Simulation summary

We ran r2SCAN+rVV10 on AlSb(110) (F-43m) covered by PtSn(10-11) (P63/mmc) and found that its shortest interatomic distance across the interface is 2.42 Å and its interface dipole (ID) is 0.34 eV. We ran r2SCAN on Pt2Si(001) contact to Si(001) with gallium substituted for silicon at the interface (0.84·10¹⁴ at./cm²) (remark: another sort of site lies lower; an idealized interface; this method failed its lab check) and found that its ΔΦBn (doped − undoped) is 0.07 eV.